HSE06 on r2SCAN geometries gives an O atom (bonded to 1 In, 1 Ga and 2 Zn at 1.84 to 2.38 Å) in amorphous In-Ga-Zn oxide (In:Ga:Zn = 2:1:1) (defect-free, quenched sample 4) (remark: such values missed their lab check; a learned potential made the glass) an oxygen-17 quadrupolar coupling C_Q of 2.29 MHz.

ωB97X-D3(BJ) predicts that gaseous In(CH2)(CH3)2 has a magnitude of the dipole moment of 0.05 D.

HSE06 gives a Si dangling bond (backed by three Si, a centre of the Pb family) near the interface of HfO2/SiO2 on Si(110) (0.8 Å into the Si from interface 1, the upper (110) face of Si against SiO2) (remark: one site in one model) a M_tot (spin) for charge state 0 of 1 μ_B, a d(Si–Si), shortest bond of the Si atom, q = 0 of 2.311 Å, an IAO atomic charge of Si for the defect in charge state 0 of -0.10 e and a largest atomic Hirshfeld spin population, on Si, charge state 0 of 0.56 μ_B.

PBEsol predicts that iridium cluster containing 2 atoms, supported on rhodium(111) (most favorable stacked or standing-up configuration) has a shortest Ir-Ir distance in the cluster of 2.18 Å, a closest contact with a surface Rh atom of 2.42 Å, a net Bader charge of the cluster of -0.08 e, a net spin magnetization of the cluster by Hirshfeld partitioning of 0.5 μ_B and an adhesion energy relative to the free cluster frozen in its supported geometry (positive = bound) of 5.21 eV.